DFT results

When the reaction HI* → H* + I* on Mo(110) precovered with 1.7 PhEt per nm² (1.75 nm² cell, PhEt: ethylbenzene) is calculated with r²SCAN+rVV10//rev-vdW-DF2 (remark: the same calculation in rev-vdW-DF2 missed its lab check on clean surfaces' barriers; the search may have missed a lower arrangement of the layer; the clean surface was searched harder than the layer; the saddle is mainly another motion than the bond's breaking; the clean surface's cell may differ in width; the clean surface's value is doubtful), the TS energy shift, covered minus clean surface, gas-referenced is 0.09 eV. We ran r²SCAN+rVV10//rev-vdW-DF2 on the reaction Rh(EtCp)(chd)* → Rh(cyclo[CH2CHCHCHCHCH])(EtCp)* + H* on Rh(211) precovered with 7.3 CO per nm² (1.78 nm² cell, chd: 1,3-cyclohexadiene) (remark: the same calculation in rev-vdW-DF2 missed its lab check on clean surfaces' barriers; the barrier may be far too high, as the path may not begin at the reactant's lowest pose; the barrier may be too low, as DFT didn't follow the whole path; the slab's lower magnetic state isn't used; it binds differently on the clean surface) and found that its TS energy shift, covered minus clean surface, gas-referenced is 2.16 eV. When the reaction IrCl3* + B* → IrCl2* + BCl* on Ir(111) precovered with 21.3 B per nm² (1.03 nm² cell) is calculated with r²SCAN+rVV10//rev-vdW-DF2 (remark: the same calculation in rev-vdW-DF2 missed its lab check on clean surfaces' barriers; the saddle has no imaginary mode on a rigid slab; the surface itself rearranges; the layer rearranges into a higher form than its reference, and a lower one may exist; the search may have missed a lower arrangement of the layer; the barrier may be too low, as DFT didn't follow the whole path; the clean surface's value is doubtful), the TS energy shift, covered minus clean surface, gas-referenced is -0.61 eV. When the reaction Co(acac)2* → Co(acac)* + acac* on Si-terminated CoSi2(111) precovered with 4.7 I per nm² (1.49 nm² cell, acac: acetylacetonate) is calculated with optB88-vdW//rev-vdW-DF2 (remark: the same calculation in rev-vdW-DF2 missed its lab check on clean surfaces' barriers; getting through the layer probably has a higher barrier; it binds differently on the clean surface), the TS energy shift, covered minus clean surface, gas-referenced is 0.32 eV. When the surface reaction SiH3CH3(ad) → CH3(ad) + SiH3(ad) on Si-terminated NbSi2(10-12) after deposition of 13.7 Si atoms/nm² (1.53 nm² cell) is calculated with rev-vdW-DF2 (remark: this method missed its lab check on clean surfaces' barriers; the layer has a lower arrangement that the search missed; the clean surface was searched harder than the layer; it binds differently on the clean surface), the TS energy shift, covered minus clean surface, gas-referenced is 0.86 eV. When HCOOH* dissociation to HCO* + OH* on Ru(0001) with 2.5 acac/nm² preadsorbed (1.59 nm² cell, acac: acetylacetonate) is calculated with RPBE//rev-vdW-DF2 (remark: the clean surface's cell may differ in width; the top lies below the separated reactants or products), the TS energy shift, covered minus clean surface, gas-referenced is 0.01 eV. We ran rev-vdW-DF2 on the reaction SiH3N(CH3)2* → N(CH3)2* + SiH3* on Si-terminated tetragonal WSi2(112) precovered with 9.6 CO per nm² (1.24 nm² cell) (remark: this method missed its lab check on clean surfaces' barriers; the layer has a lower arrangement that the search missed; the surface itself rearranges; counts from the reactant's rearranged layer; the top may be too high, as its layer is in a higher form than the reactant's; the search may have missed a lower arrangement of the layer; may include a further rebuilding of the surface; the layer is metastable; it binds differently on the clean surface) and found that its TS energy shift, covered minus clean surface, gas-referenced is 1.44 eV. We ran rev-vdW-DF2 on the reaction SiH3Cl* → SiH3* + Cl* on Co/Si-terminated CoSi(100) precovered with 1.3 iPr-amd per nm² (1.56 nm² cell, iPr-amd: N,N'-diisopropylacetamidinate) (remark: this method missed its lab check on clean surfaces' barriers; the barrier may be too high, as the path starts above the reactants' lowest state; the clean surface's value is doubtful; the clean surface's cell may differ in width) and found that its TS energy shift, covered minus clean surface, gas-referenced is 0.09 eV.